First-principles data

α-cristobalite SiO2(101) with 4.9 single silanols per nm², Ru atom (in a molecule with no bond to the surface; bonded to 10 C) of intact adsorbed (2,4-dimethylpentadienyl)(ethylcyclopentadienyl)ruthenium, coverage 0.61 per nm² / r2SCAN+rVV10 / shortest bond length Ru-C 2.15 Å / longest bond length Ru-C 2.27 Å / height above the adsorbate-free surface's top heavy atom 2.5 Å
bare Mo(110), Ru atom (in C8H10O2Ru; bonded to 6 C, and to 3 Mo of the surface) of the adsorbed product of the step Ru(dmbd)(CO)3 → Ru(dmbd)(CO)2* + CO* (dmbd = 2,3-dimethylbutadiene), coverage 0.89 per nm² / r2SCAN+rVV10 (remark: the product may have lower forms) / shortest bond length Ru-C 2.02 Å / longest bond length Ru-C 2.24 Å / shortest bond length Ru-Mo (to the surface) 2.67 Å / longest bond length Ru-Mo (to the surface) 2.71 Å / height above the adsorbate-free surface's top heavy atom 2.1 Å